Computed values

Within LDA, Si substituting for As (site 2 of 3) in In5AlN3As3 in Cm (1 in 9) (remark: doubtful: it includes the strain energy of another functional's geometry) is found to have a ΔE_sub of 1.3 eV. Within MACE-MPA-0 (machine-learned potential), L12 PdCo₃ is found to have a G_Hill of 101.2 GPa, an E_VRH of 257.4 GPa, an elastic stiffness constant C11 of 282.4 GPa, an elastic stiffness constant C12 of 141.2 GPa, an elastic stiffness constant C44 of 128.7 GPa and a ν (Hill average) of 0.272. Rh₂Co₃Cr₂V in C2/m was studied in PBEsol, where its total magnetic moment per atom equals 0.1 Bohr magnetons per atom. A neutral vacant Sr site (VSr) (9-fold site) in Ruddlesden-Popper Mn₂Sr₃O₇ (48-atom host supercell, chemical potentials taken from the elemental phases) was studied in r²SCAN+rVV10 (remark: not the ground state; doubtful: it includes the strain energy of another functional's geometry), where its ΔEf equals 9.1 eV. Within r²SCAN+rVV10, a Cu atom occupying a Mo lattice site (CuMo) in 2H-MoTe₂ in P6₃/mmc (1 in every 8 substituted) (remark: doubtful) is found to have a net magnetic moment of the simulation cell (spin only) of 1 μ_B and a maximum local spin moment of 0.225 μ_B. The (11-20) surface of Sc2TeS in R3m (5.6 Å film) was studied in r2SCAN, where its surface energy per unit area equals 0.9 J/m². Cd substituting for Bi in MnBi2S4 in I41/amd (1 in 8) was studied in LDA (remark: doubtful), where its net magnetic moment of the simulation cell (spin only) equals 0.087 μ_B and its maximum local spin moment equals 4.161 μ_B. Within LAK, the (001) surface of SiSn in Pnnm (10.6 Å film, hydrogen-capped) (remark: doubtful: it includes the strain energy of another functional's geometry) is found to have a surface energy γ relative to the bulk crystal and gas-phase H₂ of 0.211 J/m².